r2SCAN run on PaGe₂ in Cmmm, No. 65 finished: total magnetic moment per atom = 0.00 μ_B/atom
r2SCAN+rVV10 run on La₃Au₃Sb₄ in I-43d, No. 220 finished: total magnetic moment per atom = 0.00 μ_B/atom
r2SCAN run on VCrAl₂ in Fm-3m, No. 225 finished: total magnetic moment per atom = 0.12 μ_B/atom
r2SCAN+rVV10 run on InSn₃Sb in Imm2, No. 44 finished: total magnetic moment per atom = 0.00 μ_B/atom
r2SCAN+rVV10 run on NbI3 in Pmmn finished: total magnetic moment per atom = 0.00 μ_B/atom
r2SCAN run on Zr4BeSiB6 in Pmm2 finished: total magnetic moment per atom = 0.00 μ_B/atom
r2SCAN run on Sc₂Mo₃GeB₂ in I4cm, No. 108 finished: total magnetic moment per atom = 0.00 μ_B/atom
PBEsol run on Sc₂SbBr₂ in P-3m1, No. 164 finished: total magnetic moment per atom = 0.00 μ_B/atom
r2SCAN run on KBiTi₂O₆ in Amm2, No. 38 finished: total magnetic moment per atom = 0.00 μ_B/atom
r2SCAN+rVV10 run on Hf₂Te₃ in R-3, No. 148 finished: total magnetic moment per atom = 0.00 μ_B/atom
r2SCAN+rVV10 run on MgHgSn2P4 in I-42m finished: total magnetic moment per atom = 0.00 μ_B/atom
r2SCAN+rVV10 run on Ca₃Ge₂Cl₁₂ in C2/m, No. 12 finished: total magnetic moment per atom = 0.00 μ_B/atom